{"compound": "TaNbPt2Pd8", "space_group": "C2/m", "method": "mBEEF", "DOS within ~0.4 eV of E_F [states/eV per atom]": 0.638}
{"compound": "GaCaBa2O", "space_group": "P4/mmm", "method": "vdW-DF3-opt1", "DOS within ~0.4 eV of E_F [states/eV per atom]": 0.515}
{"compound": "CuLu2La", "space_group": "P4mm", "method": "PBEsol", "DOS within ~0.4 eV of E_F [states/eV per atom]": 1.261}
{"compound": "InFe2B2", "space_group": "Cmmm", "method": "r2SCAN", "DOS within ~0.4 eV of E_F [states/eV per atom]": 0.380, "largest single-site spin moment (m_max) [μ_B]": 1.582}
{"compound": "InV3C2", "space_group": "P63/mmc", "method": "PBEsol", "DOS within ~0.4 eV of E_F [states/eV per atom]": 0.623, "Hill-averaged shear modulus G_H [GPa]": 134.8, "VRH Young's modulus [GPa]": 329.5, "elastic constant C11 [GPa]": 390.3, "elastic constant C12 [GPa]": 92.38, "elastic constant C13 [GPa]": 118.1}
{"compound": "Al4NiCuRh6", "space_group": "I4/mmm", "system": "-2.25% equibiaxial strain in (100)", "method": "r2SCAN", "DOS within ~0.4 eV of E_F [states/eV per atom]": 0.487, "near-E_F spin polarization [%]": -25.47, "largest single-site spin moment (m_max) [μ_B]": 1.134, "strain energy [meV per atom]": 18.23, "average in-plane normal stress (+ tensile, − compressive) [GPa]": -10.50}
{"compound": "TaNbMo", "space_group": "I4/mmm", "method": "r2SCAN+SOC", "DOS within ~0.4 eV of E_F [states/eV per atom]": 0.918, "ΔE_mix vs. P4/mmm TaMo2 and P4/mmm TaNb2 [meV per atom]": 16.81}
{"compound": "Pb2SiGe3", "space_group": "P3m1", "method": "HSE06", "DOS within ~0.4 eV of E_F [states/eV per atom]": 0.090}
{"compound": "TaZrVN3", "space_group": "P3", "system": "on the lattice of TaNbVN3", "method": "HSE06", "DOS within ~0.4 eV of E_F [states/eV per atom]": 0.222}
{"compound": "Pb3La", "space_group": "R-3m", "method": "HSE06", "remark": "doubtful", "DOS within ~0.4 eV of E_F [states/eV per atom]": 0.570}
{"compound": "A15 PtMo3", "space_group": "Pm-3n", "method": "PBEsol", "DOS within ~0.4 eV of E_F [states/eV per atom]": 1.004}
{"compound": "Au4Ta", "space_group": "C2/m", "method": "optB88-vdW", "DOS within ~0.4 eV of E_F [states/eV per atom]": 0.660}
{"compound": "InZnPdZr", "space_group": "Imm2", "method": "HSEsol", "DOS within ~0.4 eV of E_F [states/eV per atom]": 0.296}
{"compound": "ReSeS", "space_group": "P2/m", "method": "r2SCAN+rVV10", "DOS within ~0.4 eV of E_F [states/eV per atom]": 0.325}
{"compound": "Al3Co8C", "space_group": "P422", "system": "lattice fixed to that of W8Al3C", "method": "AM05", "DOS within ~0.4 eV of E_F [states/eV per atom]": 1.482, "near-E_F spin polarization [%]": -72.26, "largest single-site spin moment (m_max) [μ_B]": 1.410}
{"compound": "Ni3AgAu2In6", "space_group": "R-3", "system": "+1.5% biaxial strain in the (0001) plane", "method": "HSE06", "DOS within ~0.4 eV of E_F [states/eV per atom]": 0.367, "strain energy [meV per atom]": 3.987, "average in-plane normal stress (+ tensile, − compressive) [GPa]": 2.183}